First-principles data

Calculations on a (110) film of FeSi (thickness ~14 Å, Mn replacing the outermost Fe atoms) with GGA-PBEsol yield a density of states within about 0.2 eV of the Fermi energy of 0.480 states/eV per atom, a spin polarization ratio near the Fermi energy of -39.75 % and a maximum site-projected spin moment of 1.413 Bohr magnetons.

Calculations on Ti2TaIr (space group P4/mmm) with HSE yield a density of states within about 0.2 eV of the Fermi energy of 0.514 states/eV per atom and a mean Fermi velocity ⟨v$_F$⟩ of 5.568 10⁵ m/s.

Calculations on SrRuSi$_3$ (100) (space group I4mm, tetragonal) (4.2 Å slab) with r²SCAN yield a density of states within about 0.2 eV of the Fermi energy of 0.631 states/eV per atom.

With HSE12, we obtain for Ti$_2$MoGe$_6$ (001) (space group C222, orthorhombic) (6.7 Å slab) a density of states within about 0.2 eV of the Fermi energy of 0.477 states/eV per atom.